Calculations on monoclinic ordered In0.2Ga0.4Al0.4N (Cm, #8) with r²SCAN+rVV10 (remark: doubtful: it includes the strain energy of another functional's geometry) yield a mixing energy relative to Ga3Al2N5 and In3Al2N5 in the Cm structure of 14.39 meV/atom.